First-principles data

Q: What does DFT (r2SCAN) give for Sc₆Te₂S (space group P2₁/c)?
A: The plasma energy in r2SCAN is 1.64 eV, the resistivity at 300 K of a square wire 8 nm wide in r2SCAN is 219.3 μΩ cm, the phonon-limited resistivity at 77 K by Ziman's formula in r2SCAN is 36.47 μΩ cm, the Drude lifetime of the electrons at 300 K is 9.2 fs, the rise of the phonon-limited resistivity with temperature at 300 K in r2SCAN is 0.354 % per K and the ratio of the highest to the lowest resistivity by direction in r2SCAN is 1.33.